formula; symmetry; method; result
hexagonal BaCuAs; P63/mmc; r2SCAN+rVV10; "reflectance (λ = 450 nm) 38 %; reflectance (λ = 550 nm) 44 %; reflectance (λ = 633 nm) 45 %; reflectance (λ = 650 nm) 44 %"
orthorhombic Cs2Li2ZrTe4; C222; r2SCAN+rVV10; "mean atoms-in-molecules (AIM) charge on Cs 0.79 e; mean atoms-in-molecules (AIM) charge on Li 0.87 e; mean atoms-in-molecules (AIM) charge on Zr 1.68 e; mean atoms-in-molecules (AIM) charge on Te -1.25 e"
monoclinic La6Ir3Au; P21/m; r²SCAN; "average Bader volume of La 26.0 Å3; average Bader volume of Ir 35.3 Å3; average Bader volume of Au 37.8 Å3"
monoclinic Ti3O5; C2/m; r2SCAN+U; magnetic moment 0.00 μB/atom
monoclinic HfIr2; C2/m; r²SCAN; density of states at the Fermi energy 0.39 per eV per atom
HgAsP; Cm; r2SCAN+rVV10; volume 22.8 A^3/atom
cubic Ba2IrNbO6; Fm-3m; r²SCAN; bulk modulus K 186 GPa
S; P3221; r2SCAN+rVV10; "S 3p orbital occupancy per atom 4.1; barycentre of the filled part of the S 3p band referenced to the valence band edge Ev -3.47 eV"